Computed values

r²SCAN gives HfNi₂Si₂ (I4/mmm) (remark: without LO-TO splitting) a highest zone-center phonon frequency of 516 cm⁻¹.